Calculated properties

ZrPoO [P4/nmm] by HSE06 -> calculated band gap 0.85 eV
CsPuSnCl6 [P312] by r2SCAN+U -> formation energy -1.97 eV per atom
tetragonal Fr₄RuO₄ [I4/m, No. 87] by r2SCAN+rVV10 -> calculated band gap 0.79 eV
rhombohedral Tl₂AgI₃ [R3̄, No. 148] by r2SCAN+rVV10 -> band centre from the valence band top (filled shells, I 5p) -1.62 eV
tetragonal CaLaAlO₄ [I4mm, No. 107] by HSE06 -> calculated band gap 4.48 eV
tetragonal RbVCl₂F [P4/mmm, No. 123] by r2SCAN+U -> energy above hull 52 meV/atom, density 3.48 g/cm³
orthorhombic Nb₁₂Ga₃Si [Pmmm, No. 47] by r2SCAN -> permittivity at 633 nm (ε1) 1.4, permittivity at 633 nm (ε2) 27
triclinic Ni(O₂)Cl [P1̄, No. 2] by r2SCAN -> Curie temperature 156 K, mean field temperature 376 K, Curie Weiss temperature 376 K, magnon bandwidth 379 meV
Ce3PuO4Cl4 [P4mm] by r2SCAN+U -> formation energy -3.43 eV per atom
triclinic Mn₅Fe₄O₁₂ [P1̄, No. 2] by r2SCAN+U -> hole mass (at 4° from [110]) 2.7 m_e, hole mass (at 13° from [1−10]) 6.8 m_e, hole mass (at 12° from the normal to the ab plane) 33 m_e
tetragonal Mg₂VCo₅B₂ [P4/mbm, No. 127] by r2SCAN -> states at the Fermi level 0.25 per eV per atom
orthorhombic Zr₆PdZn₅ [Immm, No. 71] by r2SCAN -> volume 18.5 Å³ per atom
monoclinic Pb₂HgO₂IBr [Cm, No. 8] by r2SCAN+rVV10 -> field gradient Vzz (I) -9.31 ×10²¹ V/m², field gradient's asymmetry (I) 0.93, quadrupole coupling size (I) 155 MHz, highest NQR line (I) 41.4 MHz, field gradient Vzz (Br) 4.18 ×10²¹ V/m², field gradient's asymmetry (Br) 0.20
rhombohedral Zr₅S₈ [R3̄m, No. 166] by r2SCAN -> elastic constant (C11) 159 GPa, elastic constant (C12) 39.1 GPa, elastic constant (C13) 46.9 GPa, elastic constant (C33) 106 GPa, elastic constant (C44) 48.0 GPa, elastic constant (C14) -15.4 GPa
tetragonal Ba₂Zn₃Ga₄Ge [P4̄m2, No. 115] by r2SCAN -> states at the Fermi level 0.34 per eV per atom
hexagonal CaFeAl₉ [P6₃/mmc, No. 194] by r2SCAN -> calculated band gap 0.00 eV